compound  symmetry  method  result
CsCl-type YAg  -  r²SCAN  yttrium 4d density of states at the Fermi energy per eV per yttrium atom 0.77; silver 4d density of states at the Fermi energy per eV per silver atom 0.054
BaSnAs2  I4/mcm  r2SCAN+rVV10  barium 5d density of states at the Fermi energy per eV per barium atom 0.004; tin 5s density of states at the Fermi energy per eV per tin atom 0.003; tin 5p density of states at the Fermi energy per eV per tin atom 0.002; arsenic 4s density of states at the Fermi energy per eV per arsenic atom 0.001; arsenic 4p density of states at the Fermi energy per eV per arsenic atom 0.038
LaRu2SiC  Cmcm  r²SCAN  lanthanum 5d density of states at the Fermi energy per eV per lanthanum atom 0.44; lanthanum 4f density of states at the Fermi energy per eV per lanthanum atom 0.054; ruthenium 4d density of states at the Fermi energy per eV per ruthenium atom 0.77; silicon 3p density of states at the Fermi energy per eV per silicon atom 0.22; carbon 2p density of states at the Fermi energy per eV per carbon atom 0.15
Mg3Ga7  C2/m  r²SCAN  gallium 4s density of states at the Fermi energy per eV per gallium atom 0.11; gallium 4p density of states at the Fermi energy per eV per gallium atom 0.30
Ti4InSn  C2/m  r²SCAN  titanium 3d density of states at the Fermi energy per eV per titanium atom 0.86; indium 5s density of states at the Fermi energy per eV per indium atom 0.008; indium 5p density of states at the Fermi energy per eV per indium atom 0.15; tin 5s density of states at the Fermi energy per eV per tin atom 0.010; tin 5p density of states at the Fermi energy per eV per tin atom 0.12
ScZn12  I4/mmm  r²SCAN  scandium 3d density of states at the Fermi energy per eV per scandium atom 0.64; zinc 3d density of states at the Fermi energy per eV per zinc atom 0.005
CaLaAu2  Amm2  r²SCAN  calcium 3d density of states at the Fermi energy per eV per calcium atom 0.43; lanthanum 5d density of states at the Fermi energy per eV per lanthanum atom 1.24; lanthanum 4f density of states at the Fermi energy per eV per lanthanum atom 0.14; gold 5d density of states at the Fermi energy per eV per gold atom 0.045
MoCrCo2  P4/mmm  r²SCAN  molybdenum 4d density of states at the Fermi energy per eV per molybdenum atom 0.47; chromium 3d density of states at the Fermi energy per eV per chromium atom 0.88; cobalt 3d density of states at the Fermi energy per eV per cobalt atom 0.46